Simulation summary

amorphous In-Ga-Zn oxide (In:Ga:Zn = 1:4:1), H atom (neighbours Ga at 1.58 Å (which has 4 O), Ga at 1.92 Å (5 O); nearest O at 2.30 and 2.50 Å) at an O vacancy holding one H (charge -1; as H on metal; the missing O was bonded to 2 Ga; nearest metals Ga at 1.9 Å, Ga at 2.3 Å, Zn at 2.6 Å, Ga at 2.9 Å and Zn at 3.0 Å)
functional: LAK on r2SCAN geometries
remark: such values missed their lab check, which had only other elements; a learned potential made the glass; metals trap two of the electrons, and in HSE06 such forms are almost never as stable as charge +1
²H quadrupole coupling constant C_Q: 0.091 MHz
EFG tensor asymmetry: 0.14